Computed values

Within HSE06, wurtzite AlN co-doped with Zn (33.3% of cation sites) and Ta (16.7% of cation sites) (single-domain, fully relaxed Al24Zn16Ta8N48 supercell, one special quasi-random structure) (remark: not checked against measurements; linear only in small strains) is found to have a piezoelectric constant e33 of 2.28 C/m², a piezoelectric constant e31 of -0.42 C/m², a piezoelectric constant e15 of -0.17 C/m² and a piezoelectric constant e31,f of a clamped film of -1.58 C/m².

Within scalar-relativistic r²SCAN, the F–Ta pair (neutral atoms, isolated) (pair energy minus the sum of the isolated-atom energies, lowest state found) (remark: not checked against measurements; lacks spin-orbit coupling, which matters here) is found to have an interaction energy (1.4 Å apart) of -0.163 eV and an interaction energy (1.5 Å apart) of -3.469 eV.

One N2 molecule in amorphous SiO2 of low density (at one cell's bottleneck, in a ring of 9 Si and 9 O atoms, centred 2.59 Å from the nearest atom of the undisturbed glass, closest contact N to O 2.79 Å) was studied in transition-state theory on r²SCAN+rVV10 (remark: not checked against measurements; the glass is a bond-switching model; one of the path's saddles is unconfirmed, so the barrier may be too low; uncertain by an order of magnitude or more; a real film may be far more permeable), where its log10 of the permeability in mol/(m s Pa) (that cell's, dilute gas, 25 °C) equals -14.0, its log10 of the permeability in mol/(m s Pa) (that cell's, dilute gas, 200 °C) equals -13.9, its log10 of the permeability in mol/(m s Pa) (that cell's, dilute gas, 400 °C) equals -13.8 and its log10 of the permeability in mol/(m s Pa) (that cell's, dilute gas, 900 °C) equals -13.5.

Within ωB97M-V//PBE0-D3(BJ), the gas-phase reaction PH2(nPr) → PH2 + nPr is found to have a bond dissociation enthalpy at 298 K of 297.5 kJ/mol, a Gibbs energy of reaction at 298 K and 1 bar of 244 kJ/mol, a Gibbs energy of reaction at 500 K and 1 bar of 207 kJ/mol and a Gibbs energy of reaction at 700 K and 1 bar of 170 kJ/mol.

Within r²SCAN+rVV10, polar orthorhombic Hf0.5Zr0.5O2 (space group 29) with cation-site Gd at 6.25% and compensating O vacancies on 1.56% of the O sublattice ((001) film with εxx = εyy = +1% in the film plane, one quasirandom Hf15Zr15Gd2O63 supercell, monodomain, index 1 for the long axis, index 3 for the polarization direction relative to fluorite) (remark: not checked against measurements) is found to have a piezoelectric constant d33,f of a clamped film (along its normal) of -5.03 pm/V.

Within optB88-vdW//rev-vdW-DF2, the reaction NH3* + Cl* → NH2* + HCl* on Si-terminated CoSi2(111) (remark: the same calculation in rev-vdW-DF2 missed its lab check; a lower minimum lies just before the saddle) is found to have an activation barrier from the separately adsorbed reactants of 1.01 eV.

Within r²SCAN+rVV10, pseudomorphic Ti on bare θ-TaN(0001), ending in Ta (remark: this method missed its lab check on wetting; the slab's magnetism may be an artefact) is found to have an energy per atom to add monolayer 1 from the unstrained bulk metal (negative if it wets) of -0.47 eV, an energy per atom to add monolayer 2 from the unstrained bulk metal of 0.03 eV, an energy per atom to add monolayer 3 from the unstrained bulk metal of 0.03 eV, a change in surface energy from the first monolayer, against the bulk metal of -1.02 J/m² and a binding energy per atom of the first monolayer against free atoms (positive if bound) of 5.35 eV.

Within PBEsol, polar orthorhombic Hf0.5Zr0.5O2 (space group 29) with cation-site Y at 6.25% and compensating O vacancies on 1.56% of the O sublattice (no applied stress, random alloy modelled by one Hf15Zr15Y2O63 SQS, single-domain, axis convention: 1 the longest axis, 3 parallel to P on the fluorite-referenced branch) (remark: not checked against measurements) is found to have an elastic constant C11 of 360 GPa, an elastic constant C22 of 371 GPa, an elastic constant C33 of 367 GPa, an elastic constant C23 of 126 GPa, an elastic constant C13 of 116 GPa and an elastic constant C12 of 146 GPa.

Within r²SCAN-D4/SMD//B3LYP-D4, the aqueous cleavage of the Si-N bond of Si(NHSiH3)2F-NHSiH3 (a cluster model of silicon nitride) by water (helped by HF) (3 further explicit waters, etchant at 1 mol/L, associative path) (remark: this method missed its lab check; the change with temperature is unreliable; ωB97M-V's Si-N barriers are far below those from measured etch rates) is found to have a log10 of the Eyring rate per bond in s⁻¹ (80 °C, 1 mol/L of etchant) of 4.1.

Within RPBE//rev-vdW-DF2, the reaction CH2C(CH2)CCH* → CH2C(CH)CCH* + H* on Ru/Si-terminated CsCl-type RuSi(110) is found to have an activation barrier from the adsorbed reactant of 0.72 eV.

RP-phase Sr3Ti2O7 ((001) film clamped to the lattice of SrMoO3, space group Fmm2, the ideal Ruddlesden-Popper cell's axes a ≤ b, single domain at 0 K and fixed strain) was studied in r²SCAN+rVV10 with PBEsol's Born charges and ε∞ (remark: this method missed its lab check; functionals give different space groups; the cell is polar, so this may be a frozen ferroelectric's response), where its permittivity between fields of ±1 MV/cm (normal to the film) equals 24.0, its polarization induced by 1 MV/cm (normal to the film) equals 2.04 μC/cm² and its energy density stored at 1 MV/cm (normal to the film) equals 1.02 J/cm³.

a C dangling bond (backed by three Si, a C adatom over a second-layer C) near the interface of nitrided SiO2 on the polar faces of 4H-SiC (0.5 Å into the amorphous SiO2 from interface 1, the Si face, (0001), of 4H-SiC against nitrided SiO2, total charge +1, reaction: C-H + H in a bond of the channel → bare C + H2) was studied in r²SCAN (remark: one path at one site in one model; the bonds that change differ from those named; an end point may not be fully relaxed; more than one step, with one saddle converged; the path dips below its end; only H's modes are counted; the same calculation in HSE06 missed its lab check), where its zero-point correction to the forward barrier (with hydrogen) equals -0.137 eV, its zero-point correction to the forward barrier (with deuterium) equals -0.097 eV, its zero-point correction to the reverse barrier (with hydrogen) equals 0.083 eV, its zero-point correction to the reverse barrier (with deuterium) equals 0.059 eV, its zero-point correction to the reaction energy (with hydrogen) equals -0.220 eV and its zero-point correction to the reaction energy (with deuterium) equals -0.156 eV.

Within B2GP-PLYP-D3(BJ)//ωB97X-D3(BJ), gaseous OsMe4⁻ (doublet, anion of: tetramethylosmium) is found to have an electronic energy of the quartet relative to the doublet of 0.42 eV.

SiH4/monolayer WS2, freestanding (0.72 intact molecules per nm²) was studied in RPBE-D3//r²SCAN+rVV10 (remark: not checked against measurements), where its adsorption energy (negative if bound) equals -0.22 eV.

Within transition-state theory on r²SCAN+rVV10, the reaction Si-N + NH3 → Si-NH2 + H-N of one molecule with one Si-N bond in a-SiCN:H with 39 at.% H (modeled as Si36N22C28H54) (one Si–N bond (1.77 Å) selected for a low-lying TS, with 2 N and 2 C on the attacked Si, and 1 H and 2 Si on the leaving N, whose other bonds make angles of 116° and 118° with it) (remark: not checked against measurements; the glass is a bond-switching model; no tunnelling or back reaction) is found to have a log10 of the prefactor in s⁻¹ (including the zero-point term, 25 °C) of 11.2, a log10 of the rate constant in s⁻¹ (once the molecule is beside the bond, 400 °C) of 1.6, a log10 of the rate per bond in s⁻¹ (in equilibrium with the gas at 1 bar, 400 °C) of -0.6, a log10 of the prefactor in s⁻¹ (including the zero-point term, 400 °C) of 10.3, a log10 of the rate constant in s⁻¹ (once the molecule is beside the bond, 900 °C) of 5.0 and a log10 of the rate per bond in s⁻¹ (in equilibrium with the gas at 1 bar, 900 °C) of 1.8.

A surface Zn atom (bonded to 3 O, and to S of the adsorbate; 1.1 Å below the adsorbate-free surface's top heavy atom) beside reacted EtSH (split into C2H5S (on Zn) and H (on O)) on hydroxylated wurtzite ZnO(0001), with 5.6 bridging OH per nm² (coverage 0.92 per nm²) was studied in r²SCAN ΔSCF on r²SCAN+rVV10 geometries (remark: its lab check passed, but had no case like this; the slab has an unscreened polarization field; the slab's own field lowers the top's lines by roughly 0.2 eV against the substrate's; other products may be lower), where its core-level Zn 2p3/2 binding-energy shift (relative to the substrate's own line) equals 0.41 eV and its initial-state part of the Zn 2p3/2 shift (relative to the substrate's own line) equals 0.53 eV.

Within LAK ΔSCF on r²SCAN geometries, a Ga atom (neighbours O at 1.89, 1.90, 1.92, 1.95 and 1.95 Å; nearest metal Zn at 2.72 Å) in reduced-density amorphous InGaZnO4 (ρ = 5.53 g cm⁻³) (sample 7, generated by quenching, no defect introduced) (remark: not checked against measurements; a learned potential made the glass) is found to have a core-level Ga 2p binding-energy shift (relative to its element's mean in the defect-free film) of -0.11 eV.

LaIr4B4 in P42/n (geometry optimized at the r²SCAN level) was studied in PBEsol, where its product ρλ of resistivity and mean free path (constant mean free path, along a) equals 50.5 ×10⁻¹⁶ Ω m², its product ρλ of resistivity and mean free path (constant mean free path, along c) equals 15.8 ×10⁻¹⁶ Ω m² and its product ρλ of resistivity and mean free path (constant mean free path, from the conductivity's mean over directions) equals 29.2 ×10⁻¹⁶ Ω m².

gaseous Si2 (name: disilicon) was studied in binary-encounter-Bethe (BEB) theory on Hartree-Fock orbitals with an ωB97M-V threshold (remark: not checked against measurements), where its total electron-impact ionization cross section at 8 eV equals 0.0650 Å², its total electron-impact ionization cross section at 10 eV equals 1.30 Å², its total electron-impact ionization cross section at 12 eV equals 2.63 Å², its total electron-impact ionization cross section at 15 eV equals 4.43 Å², its total electron-impact ionization cross section at 20 eV equals 6.53 Å² and its total electron-impact ionization cross section at 30 eV equals 8.53 Å².

Within PBE0-D3(BJ)//ωB97X-D3(BJ), gas-phase CuCl⁺ production via e⁻ + CuCl(CO) → CuCl⁺ + CO + 2e⁻ (remark: not checked against measurements) is found to have a thermochemical threshold energy at 0 K of 11.77 eV.

Si-O bond breaking by HF(aq) in SiO2 modeled as a SiF3-OSi(OH)2F cluster (plus 3 explicit H2O, etchant conc. 1 M, proceeding associatively) was studied in LC-ωPBE-D3(BJ)/SMD//B3LYP-D4 (remark: this method missed its lab check), where its Gibbs energy barrier at 25 °C (largest rise from the reactants or any minimum reached first) equals 24.0 kJ/mol and its log10 of the Eyring rate per bond in s⁻¹ (25 °C, 1 mol/L of etchant) equals 8.6.

Within r²SCAN, the (10-12) boundary between twin-related grains of WC in the WC crystal structure (remark: not checked against measurements) is found to have a work of separation to the crystal's plain, relaxed faces of 6.82 J/m² and a work of cleaving the perfect crystal on the boundary's planes of 9.25 J/m².

Within LAK on r²SCAN geometries, an In atom (bonded to 6 O; 3.83 Å from the defect) at interstitial H (charge -1; as a hydroxyl; nearest metals Ga at 2.3 Å, In at 2.6 Å, Ga at 2.7 Å, In at 3.0 Å and Ga at 3.5 Å) in amorphous InGaO_x (In/Ga = 2/1) (remark: such values missed their lab check, which had only other elements; a learned potential made the glass; it may ionize in a larger cell; metals trap two of the electrons, and in HSE06 such forms are almost never as stable as charge +1; includes a lasting rearrangement of the glass) is found to have a quadrupole coupling C_Q of ¹¹⁵In of -155 MHz.

anatase TiO2:Sc,Sb (2 Sc and 2 Sb at Ti sites, 8-formula-unit cell) (lowest-energy configuration found, zero stress, space group P2221, axes of the ideal anatase cell with a ≤ b) was studied in PBEsol on r²SCAN+rVV10 geometries (remark: not checked against measurements), where its mean Born effective charge of Sb along a equals 5.80 e, its mean Born effective charge of Sb along b equals 5.80 e, its mean Born effective charge of Sb along c equals 4.85 e, its mean Born effective charge of O along a equals -2.62 e, its mean Born effective charge of O along b equals -2.62 e and its mean Born effective charge of O along c equals -2.43 e.

Within LC-ωPBE-D3(BJ)/SMD//B3LYP-D4, OH⁻ attack on a SiHF2-GeH3 cluster representing SiGe with Si–Ge bond rupture in aqueous medium (plus 3 explicit H2O, etchant conc. 1 M, proceeding associatively) (remark: this method missed its lab check; no saddle was found, so a constrained structure stands in for it) is found to have a Gibbs energy of the first transition state relative to the separated reactants (Si-O forms and H transfer, 25 °C) of 41.8 kJ/mol.

Within rev-vdW-DF2, F in place of one Si atom in the top plane of the Si-terminated TaSi2(10-12) surface (F relaxes off the site) (remark: this method missed its lab check on pure metals) is found to have a substitution energy (F taken from gaseous HF minus ½ H2, Si returned to solid Si) of -0.51 eV and a segregation energy (from the like site 4.2 Å deep, negative if this site is favored) of -3.45 eV.

Within harmonic transition-state theory on r²SCAN+rVV10//rev-vdW-DF2, the reaction Ru(EtCp)(dmpd)* → Ru(EtCp)* + dmpd* on Ru(0001) precovered with 1.3 dmpd per nm² (1.59 nm² cell, dmpd: 2,4-dimethylpentadienyl) (remark: the same calculation in rev-vdW-DF2 missed its lab check on clean surfaces' barriers; any barrier to entering the layer is left out; only an estimate, as no saddle converged; may be too fast, as any rise to the separated fragments isn't counted) is found to have a log10 of the reaction probability per collision from the gas (300 °C, if the layer doesn't block it) of -1.0.

Within scalar-relativistic ωB97M-V, the Mg–Ca pair (neutral atoms, isolated) (pair energy minus the sum of the isolated-atom energies, lowest state found) (remark: not checked against measurements) is found to have an interaction energy (1.5 Å apart) of 13.85 eV, an interaction energy (1.6 Å apart) of 10.63 eV, an interaction energy (1.8 Å apart) of 6.870 eV, an interaction energy (2 Å apart) of 4.843 eV, an interaction energy (2.2 Å apart) of 3.338 eV and an interaction energy (2.4 Å apart) of 2.278 eV.

Within r²SCAN, an O atom (bonded to 2 Ga and 1 Zn at 1.86 to 2.06 Å) in a-InGaZnO (In:Ga:Zn = 1:2:1) (sample 1, generated by quenching, no defect introduced) (remark: such values missed their lab check; a learned potential made the glass) is found to have a quadrupole coupling C_Q of ¹⁷O of 3.70 MHz and a field-gradient asymmetry η of 0.87.

The etch step *CoBr + *Br → CoBr2(g) (the Co is an adatom, and takes Br from the terrace) on Co(0001) with 4.8 Br/nm² on the terrace (surface unit cell of 0.84 nm²) was studied in rev-vdW-DF2//r²SCAN+rVV10 (remark: not checked against measurements; the product is barely a minimum), where its reaction energy (to the adsorbed products, before desorption) equals 0.05 eV.

One impact of a neutral 8 eV He atom on bare W(100) slab (incident along the normal, on a line that passes 0.19 Å from W 1.5 Å below the top and 0.21 Å from W 4.7 Å below the top, slab at 0 K, at the moment of the greatest force on the projectile) was studied in PBEsol on r²SCAN geometries (remark: not checked against measurements; one trajectory, not a mean), where its potential energy (relative to the slab at rest and the projectile far away) equals 6.92 eV.

Within CCSD(T)//ωB97X-D3(BJ), SnF → Sn + F (gas phase) (remark: not checked against measurements; an atom's spin-orbit lowering may be too small) is found to have a bond dissociation energy at 0 K of 4.90 eV.